DFT results

- amorphous SiO2 with 4.1 OH per nm², reaction O-H* + AlMe3 → O-AlMe2* + CH4 (AlMe3 = trimethylaluminium) at a full inhibitor layer of bis(dimethylamino)dimethylsilane (bound by SiMe2(NMe2)2 + H* → SiC4H12N* + C2H7N; 2.1 per nm²), 1.45 nm² cell, gas at 10 Pa: transition-state theory on r2SCAN+rVV10 (remark: not checked against measurements; one patch of a glass that a learned potential made; the slab has a lower form; with estimated vibrations) Arrhenius E_a of the reaction from the adsorbed state at 250 °C 1.28 eV, log10 of the forward prefactor in s⁻¹ at 250 °C, with the adsorbed state as the initial state 13.1, log10 k_fwd (k_fwd in s⁻¹, adsorbed reactant) at 250 °C 0.8, log10 of the rate constant of the reverse reaction in s⁻¹ at 250 °C -4.9, log10 of the probability of reaction per gas-surface collision at 250 °C -6.0